First-principles data

At the HSE level, a neutral chlorine vacancy defect in a sheet of LuHCl (24-atom cell, μi = μi(pure element)) (remark: doubtful: it includes the strain energy of another functional's geometry) shows an E_f of 4.1 eV. According to DFT-LDA, a neutral zirconium-on-antimony antisite (site 1 of 2) in Zr3Pd4Sb4 (I-42m, no. 121) (33-atom cell, μi = μi(pure element)) (remark: doubtful: it includes the strain energy of another functional's geometry) has an E_f of 3.5 eV. According to GAM, a neutral cadmium interstitial in Mg2Cd2Se3Te (Cm, no. 8) (32-atom cell, μi = μi(pure element)) (remark: doubtful: it includes the strain energy of another functional's geometry) has an E_f of 2.9 eV. According to r²SCAN, a neutral zirconium-on-gallium antisite in Zr4IrGa (P4/mcc, no. 124) (24-atom cell, μi = μi(pure element)) has an E_f of 2.1 eV.